the reaction HCHO* → HCO* + H* on Si-terminated Mo5Si3(110) was studied in RPBE//rev-vdW-DF2 (remark: not checked against measurements), where its ΔE_rxn (species adsorbed separately) equals 0.25 eV.
an interface-adjacent H interstitial in the Al₂O₃/In₀.₅Ga₀.₅As(110) heterostructure (0.1 Å into the amorphous Al2O3 from interface 2, the lower (110) face of In0.5Ga0.5As against Al2O3, bonded to 1 As at charge +1, bonded to 1 As at charge -1, Fermi level at the VBM of In0.5Ga0.5As, against H2 molecules) was studied in HISS (remark: one site in one model; not converged with the cell's size; not checked against measurements), where its E^f (q = -1) equals 0.40 eV.
Within optB88-vdW//rev-vdW-DF2, the reaction Ru(hfac)2(CO)2* → Ru(hfac)2(CO)* + CO* on Ru(0001) precovered with 13.2 Al per nm² (1.59 nm² cell, hfac: hexafluoroacetylacetonate) (remark: the same calculation in rev-vdW-DF2 missed its lab check on clean surfaces' barriers; the surface itself rearranges; the search may have missed a lower arrangement of the layer) is found to have a transition-state energy referenced to the vapor-phase reactant of -2.77 eV.
An O atom (bonded to 4 In; 3.90 Å from the defect) at an O vacancy with one H 3.6 Å away (charge -1; as H on metal; the missing O was bonded to 3 In and 1 Ga; the metals nearest to the vacant site are Zn at 1.5 Å, Ga at 1.6 Å, In at 2.5 Å, Zn at 2.8 Å and Zn at 3.5 Å) in amorphous In-Ga-Zn oxide (In:Ga:Zn = 3:1:2) was studied in HSE06 on r2SCAN geometries (remark: such values missed their lab check; a learned potential made the glass; it may ionize in a larger cell; metals trap two of the electrons, and in HSE06 such forms are almost never as stable as charge +1), where its nuclear quadrupole coupling constant C_Q of ¹⁷O equals 5.13 MHz.
Within r2SCAN+rVV10//rev-vdW-DF2, adsorbed Ru(CO)₂ on Al/Ru-terminated RuAl(110) (remark: the same calculation in rev-vdW-DF2 missed its lab check; the slab's lower magnetic state isn't used) is found to have an energy of formation from Ru(s), CH₄(g), H₂O(g) and H₂(g) of 2.82 eV.
interstitial H at the metastable form of the coincidence interface of C54 TiSi2(001) with N-terminated wurtzite AlN(000-1) (one solute in every 0.79 nm², 4:9 surface cells coincident, 0.1° twist, AlN lattice strained by 2.5% and 1.9%, axes ordered from a (shortest) to c (longest)) was studied in DFT (r2SCAN) (remark: not checked against measurements; an idealized interface, with no sites tried inside the AlN; the clean interface may be only metastable; the conductor would break within itself first; the fracture surfaces are metastable), where its interstitial-solute segregation energy to the TiSi₂ fracture surface from bulk TiSi₂ (negative for favorable segregation) equals -1.14 eV.
Within r2SCAN ΔSCF on r2SCAN+rVV10 geometries, a Si atom (bonded to 2 Si and 2 Ti of the surface) of reacted SiI4 (split into Si (on Si and Ti) and 4 × I (on Ti)) on pristine (001) facet of C54-type TiSi₂ (surface coverage 0.64 nm⁻²) (remark: its lab check passed, but had no case like this; the thin slab distorts; the surface is metastable, as it has a lower form; other products may be lower) is found to have a Si 2p3/2 core-level binding energy relative to E_F (calibrated against one experimental peak) of 98.23 eV, a silicon 2p3/2 core-electron binding energy shift (ΔCEBE) from the same level in the substrate of -0.74 eV, an initial-state contribution to the Si 2p3/2 core-level shift relative to the substrate peak of -0.73 eV and a screening component of the substrate-referenced silicon 2p3/2 binding-energy shift of -0.01 eV.
Within DFT (r2SCAN), Ir-site Bi in iridium(IV) oxide [P4₂/mnm] (rich limits from the elemental reference phases or the onset of spontaneous vacancy formation, neglecting secondary compound phases) (remark: not checked against measurements) is found to have a defect formation energy of dissolved Bi, Ir-rich chemical potentials, bulk Bi reference of 0.95 eV and a defect formation energy of dissolved Bi, O-rich chemical potentials, bulk Bi reference of -1.91 eV.
Within PBE0-D3(BJ)/SMD//B3LYP-D4, the aqueous cleavage of the Sn-O bond of SnF₃-OSi(OH)₃ (a cluster model of a silicate of Sn) by water (3 extra explicit H2O, pure water, hydrolysis reaction) (remark: this method missed its lab check; the change with temperature is unreliable; the metal has fewer neighbors than in many solids, so may react far more easily than its film; the metal may hold too few waters; ωB97M-V's barriers on metals are below measured ones; forms with a further bridge, which can be much lower, were left out) is found to have a decadic logarithm of the Eyring–Polanyi rate per bond in s⁻¹ at 80 °C in neat water of 2.1 and a decadic logarithm of the Eyring–Polanyi rate per bond in s⁻¹ at 160 °C in neat water of 4.2.
Within DFT (r2SCAN), a Ga atom (bonded to 4 O; 2.23 Å from the defect) at an O vacancy with two H 4.2 and 7.2 Å away (charge +2; as one H on metal and a hydroxyl; the missing O was bonded to 3 Ga; the metals nearest to the vacant site are Ga at 1.9 Å, Ga at 2.2 Å, Ga at 2.3 Å, Ga at 3.0 Å and Ga at 3.0 Å) in amorphous In-Ga oxide (In:Ga = 1:5) (remark: not checked against measurements; a learned potential made the glass; without the cell's charged background, about 0.2 eV higher per unit of positive charge; with the core hole its sign may differ) is found to have an initial-state chemical shift of the Ga 1s binding energy from its mean in the defect-free film of 0.38 eV and a Ga 1s binding energy shift without final-state effects, relative to the same atom in the absence of the defect of 0.00 eV.
Within PBEsol on HSE06 geometries, the N–Ti complex (Nᵢ–Ti_Si) in 4H-carborundum [P6₃mc] (4H polytype, charge +2, spin 1/2, on the quasi-cubic site of Si, about Cs symmetry, nucleus: Si with 1 N at 1.83 Å and 3 C at 1.83 to 1.88 Å, 1.83 Å from the atom with the most spin) (remark: the isotropic part lacks core polarization) is found to have an isotropic HFCC of ²⁹Si of 6.57 MHz and an anisotropic ²⁹Si hyperfine constant b (A∥ = a + 2b) of 0.38 MHz.
Within RPBE//rev-vdW-DF2, Al-terminated Ni₂Al₃(10-11) slab with adsorbed cyclo[C(CH)CCHCHCH] (remark: the same calculation in rev-vdW-DF2 missed its lab check) is found to have a formation energy relative to CH₄(g) and H₂(g) of 7.73 eV.
A C atom (in C3H8N; bonded to 2 H, N and C; one of 2 alike) of reacted Hf(NEtMe)4 (split into C6H16HfN2 (on O and Si) and 2 × C3H8N (on Si)) on dehydrated a-SiO₂ surface carrying free OH groups (1.4 per nm²) alongside strained, exposed Si atoms (surface coverage 0.69 nm⁻²) was studied in HSE06 ΔSCF on r2SCAN+rVV10 geometries (remark: not checked against measurements; one small patch, and a learned potential made the glass; the surface is metastable, as it has a lower form; other products may be lower), where its C 1s BE shift from C with 2 H, N and C as bonded neighbors in TEMAH vapor equals 0.29 eV.
C on O's site next to a vacancy of O in β-Ga2O3 [C2/m] (on the O site with 3 Ga neighbours at a mean 1.91 Å and the O site with 4 Ga neighbours at a mean 2.01 Å, net spin 1 μB at charge +1 and 0 μB at charge 0, in a metastable form at charge +1) was studied in hybrid DFT (HSE06) (remark: one charge is never the lowest (negative U); the host also self-traps holes; from an extrapolated curve; such barriers missed their lab check, and real ones can be far lower), where its classical hole capture barrier at charge 0 from the configuration coordinate diagram equals 0.45 eV.
Within DFT (LDA), HfO₂ (polar orthorhombic Pca2₁) doped with Y on 12.5% of the cation sublattice and charge-balanced by vacancies on 3.12% of O sites (polar-phase (111) in-plane lattice, ε_∥ = +2%, this phase in its lowest-energy epitaxial orientation, single quasirandom Hf₂₈Y₄O₆₂ supercell) (remark: not checked against measurements) is found to have a total energy relative to the ferroelectric orthorhombic (Pca2_1) film of 0.0 meV per formula unit.
Within DD-PBE0 on HSE06 geometries, the Ti–Al complex (Ti_Hf–Al_Si) in zircon-type hafnium(IV) silicate (charge +2, spin 3/2, about C1 symmetry, nucleus: Si with 4 O at 1.60 to 1.66 Å, 3.52 Å from the atom with the most spin) is found to have a Voronoi spin population of the atom of -0.010 electrons.